Computed values

With r2SCAN+rVV10, harmonic, we obtain for Cu2MoSe4 [I-42m] a lowest Γ-point optical phonon frequency (r2SCAN, negative if imaginary) of 78 cm⁻¹, a maximum Γ-point phonon frequency ω_max (r²SCAN, no non-analytic term correction) of 337 cm⁻¹, a r2SCAN frequency of the softest cell-doubling mode (imaginary shown as negative) of 31 cm⁻¹, a largest imaginary phonon frequency (r2SCAN, given as negative, 0 if none) of 0 cm⁻¹, an upper limit of the r2SCAN phonon spectrum of 343 cm⁻¹ and an average phonon frequency ⟨ω⟩ calculated with r2SCAN of 168 cm⁻¹.
With r2SCAN, harmonic, we obtain for LuCuS2 [P3m1] a lowest Γ-point optical phonon frequency (r2SCAN, negative if imaginary) of 81 cm⁻¹, a maximum Γ-point phonon frequency ω_max (r²SCAN, no non-analytic term correction) of 347 cm⁻¹, a r2SCAN frequency of the softest cell-doubling mode (imaginary shown as negative) of 36 cm⁻¹, a largest imaginary phonon frequency (r2SCAN, given as negative, 0 if none) of 0 cm⁻¹, an upper limit of the r2SCAN phonon spectrum of 360 cm⁻¹ and an average phonon frequency ⟨ω⟩ calculated with r2SCAN of 184 cm⁻¹.
With r2SCAN+D4, harmonic, we obtain for GeH4 [Imm2] a lowest Γ-point optical phonon frequency (r2SCAN, negative if imaginary) of -926 cm⁻¹, a maximum Γ-point phonon frequency ω_max (r²SCAN, no non-analytic term correction) of 2164 cm⁻¹, a r2SCAN frequency of the softest cell-doubling mode (imaginary shown as negative) of -918 cm⁻¹, a largest imaginary phonon frequency (r2SCAN, given as negative, 0 if none) of -926 cm⁻¹ and an upper limit of the r2SCAN phonon spectrum of 2191 cm⁻¹.
With r2SCAN, harmonic, we obtain for Ba3HgTa2O9 [P-3m1] a lowest Γ-point optical phonon frequency (r2SCAN, negative if imaginary) of -69 cm⁻¹, a maximum Γ-point phonon frequency ω_max (r²SCAN, no non-analytic term correction) of 829 cm⁻¹, a r2SCAN frequency of the softest cell-doubling mode (imaginary shown as negative) of -88 cm⁻¹, a largest imaginary phonon frequency (r2SCAN, given as negative, 0 if none) of -88 cm⁻¹ and an upper limit of the r2SCAN phonon spectrum of 843 cm⁻¹.
Calculations on LuAgTe2 [P-3m1] with r2SCAN+rVV10, harmonic yield a lowest Γ-point optical phonon frequency (r2SCAN, negative if imaginary) of 50 cm⁻¹, a maximum Γ-point phonon frequency ω_max (r²SCAN, no non-analytic term correction) of 143 cm⁻¹, a r2SCAN frequency of the softest cell-doubling mode (imaginary shown as negative) of 29 cm⁻¹, a largest imaginary phonon frequency (r2SCAN, given as negative, 0 if none) of 0 cm⁻¹, an upper limit of the r2SCAN phonon spectrum of 164 cm⁻¹ and an average phonon frequency ⟨ω⟩ calculated with r2SCAN of 89 cm⁻¹.
Calculations on SrSm2BeO5 [P2221] with r2SCAN, harmonic yield a lowest Γ-point optical phonon frequency (r2SCAN, negative if imaginary) of 15 cm⁻¹, a maximum Γ-point phonon frequency ω_max (r²SCAN, no non-analytic term correction) of 837 cm⁻¹, a r2SCAN frequency of the softest cell-doubling mode (imaginary shown as negative) of 21 cm⁻¹, a largest imaginary phonon frequency (r2SCAN, given as negative, 0 if none) of 0 cm⁻¹, an upper limit of the r2SCAN phonon spectrum of 837 cm⁻¹ and an average phonon frequency ⟨ω⟩ calculated with r2SCAN of 338 cm⁻¹.
With r2SCAN, harmonic, we obtain for SrPa2O6 [Immm] a lowest Γ-point optical phonon frequency (r2SCAN, negative if imaginary) of 98 cm⁻¹, a maximum Γ-point phonon frequency ω_max (r²SCAN, no non-analytic term correction) of 625 cm⁻¹, a r2SCAN frequency of the softest cell-doubling mode (imaginary shown as negative) of 67 cm⁻¹, a largest imaginary phonon frequency (r2SCAN, given as negative, 0 if none) of 0 cm⁻¹, an upper limit of the r2SCAN phonon spectrum of 647 cm⁻¹ and an average phonon frequency ⟨ω⟩ calculated with r2SCAN of 314 cm⁻¹.
Calculations on Ra2BaTeO6 [R-3] with r2SCAN, harmonic yield a lowest Γ-point optical phonon frequency (r2SCAN, negative if imaginary) of 42 cm⁻¹, a maximum Γ-point phonon frequency ω_max (r²SCAN, no non-analytic term correction) of 701 cm⁻¹, a r2SCAN frequency of the softest cell-doubling mode (imaginary shown as negative) of 27 cm⁻¹, a largest imaginary phonon frequency (r2SCAN, given as negative, 0 if none) of 0 cm⁻¹, an upper limit of the r2SCAN phonon spectrum of 701 cm⁻¹ and an average phonon frequency ⟨ω⟩ calculated with r2SCAN of 275 cm⁻¹.